{"compound": "Y5RhAu4", "space_group": "P4/mmm, No. 123", "system": "(110) slab, 5.0 Å film", "method": "DFT (PBEsol)", "surface formation energy [J/m²]": 1.1}
{"compound": "CsNa2CuS2", "space_group": "I4/mmm", "system": "(100) surface, 7.4 Å film", "method": "DFT (r2SCAN)", "remark": "doubtful: it includes the strain energy of another functional's geometry", "surface formation energy [J/m²]": 0.4}
{"compound": "BaPdZn2", "space_group": "Cmcm", "system": "(001) surface, 11.3 Å film", "method": "hybrid DFT (HSE06)", "remark": "doubtful: it includes the strain energy of another functional's geometry", "surface formation energy [J/m²]": 0.7}
{"compound": "ScRuNiSi2", "space_group": "I-4m2, No. 119", "system": "(100) slab, 5.8 Å film", "method": "DFT (r2SCAN)", "surface formation energy [J/m²]": 2.2}
{"compound": "orthorhombic BiF3", "system": "(100) slab, 6.5 Å film", "method": "hybrid DFT (HSE06)", "surface formation energy [J/m²]": 0.4}
{"compound": "BaLa2SnO6", "space_group": "P2_1/c, No. 14", "system": "(001) slab, 8.7 Å film", "method": "hybrid DFT (HSE06)", "surface formation energy [J/m²]": 1.1}
{"compound": "HfNbAu", "space_group": "P4/nmm, No. 129", "system": "(100) slab, 8.5 Å film", "method": "DFT (r2SCAN)", "surface formation energy [J/m²]": 2.2}
{"compound": "Ta2Pt4Ni3", "space_group": "C2/m, No. 12", "system": "(001) slab, 15.1 Å film", "method": "DFT (r2SCAN)", "surface formation energy [J/m²]": 2.6}